Calculated properties

formula; functional; result
the gas-phase reaction Zn(NiPr2)2 → Zn(NHiPr)(NiPr2) + propene; PBE0-D3(BJ); "size of the imaginary frequency along the reaction coordinate at the transition state 957 1/cm; interatomic distance between carbon and hydrogen in the transition state, for the bond that breaks 1.711 Å; interatomic distance between nitrogen and carbon in the transition state, for the bond that breaks 1.551 Å; N-H distance of the forming bond at the TS 1.144 Å"
gas-phase reaction Sn(iPr)4 → SnH(iPr)3 + propene; PBE0-D3(BJ); "size of the imaginary frequency along the reaction coordinate at the transition state 841 1/cm; interatomic distance between carbon and hydrogen in the transition state, for the bond that breaks 1.802 Å; interatomic distance between tin and carbon in the transition state, for the bond that breaks 2.473 Å; Sn-H distance of the forming bond at the TS 1.981 Å"
gas-phase reaction NiBr2 + NH3 → NiBr(NH2) + HBr; PBE0-D3(BJ); "size of the imaginary frequency along the reaction coordinate at the transition state 156 1/cm; interatomic distance between nitrogen and hydrogen in the transition state, for the bond that breaks 1.525 Å; interatomic distance between nickel and bromine in the transition state, for the bond that breaks 3.913 Å; Br-H distance of the forming bond at the TS 1.546 Å; Ni-N distance of the forming bond at the TS 1.817 Å"
gas-phase reaction SiF3(OEt) → SiF3(OH) + C2H4; PBE0-D3(BJ); "size of the imaginary frequency along the reaction coordinate at the transition state 1520 1/cm; interatomic distance between carbon and hydrogen in the transition state, for the bond that breaks 1.277 Å; interatomic distance between oxygen and carbon in the transition state, for the bond that breaks 2.082 Å; O-H distance of the forming bond at the TS 1.427 Å"
gas-phase reaction Zr(NEt2)4 + NH3 → Zr(NH2)(NEt2)3 + HNEt2; PBE0-D3(BJ); "size of the imaginary frequency along the reaction coordinate at the transition state 1215 1/cm; interatomic distance between nitrogen and hydrogen in the transition state, for the bond that breaks 1.263 Å; interatomic distance between zirconium and nitrogen in the transition state, for the bond that breaks 2.332 Å; N-H distance of the forming bond at the TS 1.321 Å; Zr-N distance of the forming bond at the TS 2.337 Å"
the gas-phase reaction Ge(iPr)4 → GeH(iPr)3 + propene; PBE0-D3(BJ); "size of the imaginary frequency along the reaction coordinate at the transition state 758 1/cm; interatomic distance between carbon and hydrogen in the transition state, for the bond that breaks 1.806 Å; interatomic distance between germanium and carbon in the transition state, for the bond that breaks 2.380 Å; Ge-H distance of the forming bond at the TS 1.789 Å"
gas-phase reaction ZrCp2Cl2 + HF → ZrCpFCl2 + CpH; PBE0-D3(BJ); "size of the imaginary frequency along the reaction coordinate at the transition state 801 1/cm; interatomic distance between fluorine and hydrogen in the transition state, for the bond that breaks 1.231 Å; interatomic distance between zirconium and carbon in the transition state, for the bond that breaks 3.661 Å; C-H distance of the forming bond at the TS 1.324 Å; Zr-F distance of the forming bond at the TS 2.079 Å"
gas-phase reaction Se(NHtBu)2 → Se(NH2)(NHtBu) + Me2C=CH2; PBE0-D3(BJ); "size of the imaginary frequency along the reaction coordinate at the transition state 1079 1/cm; interatomic distance between carbon and hydrogen in the transition state, for the bond that breaks 1.711 Å; interatomic distance between nitrogen and carbon in the transition state, for the bond that breaks 1.572 Å; N-H distance of the forming bond at the TS 1.138 Å"